a-InGaZnO4 cooled at a rate of 3 × 10¹² K/s, O atom (of a hydroxyl; neighbours Zn at 1.97 Å (which has 4 O), In at 2.12 Å (6 O); H at 0.971 Å; 0.97 Å from the defect) at interstitial H (charge +1; as a hydroxyl; nearest metals Zn at 2.4 Å, In at 2.7 Å, Zn at 2.9 Å, Ga at 3.0 Å and Zn at 3.0 Å), 1 eV broadening, energy scale calibrated to ZnO's measured peak by r²SCAN with half a core hole (remark: such values missed their lab check; a learned potential made the glass; includes a lasting rearrangement of the glass) => onset energy of the oxygen K-edge NEXAFS spectrum at the 0.25 Mb level 533.43 eV, O K-edge XAS centroid (528–548 eV) 540.05 eV, photon energy of the 1st of 3 absorption maxima at the oxygen K edge 538.9 eV, energy position of oxygen K-edge XANES peak 2 of 3 544.0 eV, energy of the 3rd of 3 peaks in the O K-edge XAS spectrum 546.7 eV